Simulation summary

Calculations on a single Mo atom adsorbed on Si(111) with a monolayer of Cl (one atop each top-layer Si atom) with r2SCAN+rVV10 (remark: this method missed its lab check on metal adatoms; one such structure, met by chance) yield an adsorption energy from the free atom, once it has entered or rearranged the surface of -3.572 eV.